DFT results

amorphous TiO2 network, one Ar atom, at the TS, bottleneck of one cell, d(center–nearest atom) = 1.16 Å in the unperturbed host, guest–host d_min = 2.50 Å for Ar···Ti by r2SCAN+rVV10 (remark: a learned potential made the glass; bonds of the glass change; the gas only turns or shifts at the saddle; the barrier is only a lower bound for its path; a lower path may be missing) => atoms-in-molecules (AIM) charge on argon 0.01 e, largest shift in position of a host atom 1.78 Å, strain energy of the glass network 3.43 eV
amorphous HfSiO4 network, one Ar atom, solute at rest in its lowest-energy site in one amorphous cell, centred 2.63 Å from the nearest atom of the solute-free host, minimum solute–host separation r(Ar–O) = 2.77 Å by r2SCAN+rVV10 (remark: a learned potential made the glass) => atoms-in-molecules (AIM) charge on argon 0.00 e, largest shift in position of a host atom 0.16 Å, strain energy of the glass network 0.06 eV
amorphous Ta2O5, one Ar atom, at one cell's lowest site, centred 2.59 Å from the nearest atom of the undisturbed glass, closest contact Ar to O 2.76 Å, at rest by r2SCAN+rVV10 (remark: a learned potential made the glass) => atoms-in-molecules (AIM) charge on argon 0.00 e, largest shift in position of a host atom 0.18 Å, strain energy of the glass network 0.11 eV
Si32P4O74 supercell representing PSG with Si/P = 8, one Ar atom, at the saddle point of the bottleneck found in one amorphous cell, encircled by 7 Si, 2 P and 9 O atoms, centered 1.83 Å from the closest unperturbed network atom, Ar and O making the closest contact at 2.58 Å by r2SCAN+rVV10 (remark: the glass is a bond-switching model) => atoms-in-molecules (AIM) charge on argon 0.00 e, largest shift in position of a host atom 0.88 Å, strain energy of the glass network 0.71 eV
trigonally bonded (sp²) a-BN, one Ar atom, guest at the transition state, in the ring of 8 B and 8 N forming one cell's bottleneck, centered 1.28 Å from the nearest atom of the guest-free glass, with a closest Ar–B contact of 2.43 Å by r2SCAN+rVV10 (remark: the glass is a bond-switching model; bonds of the glass change) => atoms-in-molecules (AIM) charge on argon -0.02 e, largest shift in position of a host atom 1.82 Å, strain energy of the glass network 2.16 eV, host distortion energy retained after the gas is removed 1.22 eV
amorphous ZrO2 network, one Ar atom, solute at rest in its lowest-energy site in one amorphous cell, centred 1.65 Å from the nearest atom of the solute-free host, minimum solute–host separation r(Ar–O) = 2.69 Å by r2SCAN+rVV10 (remark: a learned potential made the glass; bonds of the glass change) => atoms-in-molecules (AIM) charge on argon -0.04 e, largest shift in position of a host atom 1.46 Å, strain energy of the glass network 1.11 eV, host distortion energy retained after the gas is removed 0.16 eV
amorphous SiO2 (densified), one Ar atom, transition-state structure in the ring of 8 Si and 8 O forming one cell's limiting constriction, whose centre lies 1.71 Å from the nearest atom of the undistorted network, shortest contact 2.52 Å from guest Ar to host O by r2SCAN+rVV10 (remark: the glass is a bond-switching model) => atoms-in-molecules (AIM) charge on argon -0.01 e, largest shift in position of a host atom 1.05 Å, strain energy of the glass network 0.95 eV, host distortion energy retained after the gas is removed 0.08 eV
B-doped silica glass with B/Si = 4/15 (simulated as Si30B8O72), one Ar atom, solute at rest in its lowest-energy site in one amorphous cell, centred 3.02 Å from the nearest atom of the solute-free host, minimum solute–host separation r(Ar–O) = 3.20 Å by r2SCAN+rVV10 (remark: the glass is a bond-switching model) => atoms-in-molecules (AIM) charge on argon 0.00 e, largest shift in position of a host atom 0.18 Å, strain energy of the glass network 0.01 eV
NiAl [Pm-3m, No. 221], Ar bound to the Al vacancy, Ar coordination: 8 Ni + 6 Al by r2SCAN => partial charge on argon from Bader analysis -0.22 e, volume of the Ar atom's Bader basin 14.3 Å³
a-Si:H supercell of composition H12Si108 (hydrogen atomic fraction 10%), one Ar atom, at the barrier top, within the 11-membered silicon ring at a single cell's bottleneck, centred 1.8 Å from the nearest atom of the undeformed glass, tightest contact 2.40 Å from Ar to H by r2SCAN+rVV10 (remark: a learned potential made the glass; bonds of the glass change) => atoms-in-molecules (AIM) charge on argon -0.10 e, largest shift in position of a host atom 2.06 Å, strain energy of the glass network 2.41 eV
Si36N22C28H54 model of a-SiCN:H at 39 at% H, one Ar atom, at the TS, bottleneck of one cell, d(center–nearest atom) = 2.02 Å in the unperturbed host, guest–host d_min = 2.22 Å for Ar···H by r2SCAN+rVV10 (remark: the glass is a bond-switching model) => atoms-in-molecules (AIM) charge on argon -0.02 e, largest shift in position of a host atom 0.51 Å, strain energy of the glass network 0.25 eV
p-OSG (SiCOH) with 2 CH3 per 3 Si (cell composition Si27C18O45H54), one Ar atom, solute at rest in its lowest-energy site in one amorphous cell, centred 2.91 Å from the nearest atom of the solute-free host, minimum solute–host separation r(Ar–H) = 3.00 Å by r2SCAN+rVV10 (remark: the glass is a bond-switching model) => atoms-in-molecules (AIM) charge on argon 0.00 e, largest shift in position of a host atom 0.12 Å, strain energy of the glass network 0.00 eV
amorphous Si4O5N2 network, one Ar atom, at the saddle point of the bottleneck found in one amorphous cell, encircled by 8 Si, 4 N and 4 O atoms, centered 1.83 Å from the closest unperturbed network atom, Ar and O making the closest contact at 2.45 Å by r2SCAN+rVV10 (remark: a learned potential made the glass) => atoms-in-molecules (AIM) charge on argon -0.01 e, largest shift in position of a host atom 0.73 Å, strain energy of the glass network 1.53 eV
hybrid organosilica glass (SiCOH) with CH2 substituted for one in four bridging oxygens (simulation cell Si32C16O48H32), one Ar atom, solute at rest in its lowest-energy site in one amorphous cell, centred 2.8 Å from the nearest atom of the solute-free host, minimum solute–host separation r(Ar–H) = 2.83 Å by r2SCAN+rVV10 (remark: the glass is a bond-switching model) => atoms-in-molecules (AIM) charge on argon 0.00 e, largest shift in position of a host atom 0.04 Å, strain energy of the glass network 0.00 eV
hydrogenated amorphous carbon (a-C:H) with 36% H (modelled as C96H54), one Ar atom, at one cell's lowest site, centred 2.8 Å from the nearest atom of the undisturbed glass, closest contact Ar to H 2.80 Å, at rest by r2SCAN+rVV10 (remark: the glass is a bond-switching model) => atoms-in-molecules (AIM) charge on argon -0.01 e, largest shift in position of a host atom 0.07 Å, strain energy of the glass network 0.00 eV
Si46N32C26H28 model of a-SiCN:H at 21 at% H, one Ar atom, at the limiting constriction of one cell, ringed by 8 Si, 4 C and 4 N atoms, centre 1.57 Å from the nearest atom of the unperturbed matrix, nearest contact Ar–H at 2.12 Å, in the transition state by r2SCAN+rVV10 (remark: the glass is a bond-switching model) => atoms-in-molecules (AIM) charge on argon -0.04 e, largest shift in position of a host atom 0.56 Å, strain energy of the glass network 0.81 eV